Calculated properties

hafnon (hafnium silicate), In_Hf center, chemical potentials referenced to the elemental phases by r²SCAN with HSE06 band edges (remark: not checked against measurements) => formation energy ΔEf with the Fermi level at the center of the bandgap 6.16 eV, thermodynamically stable charge state at EF = E_VBM + Eg/2 -1 e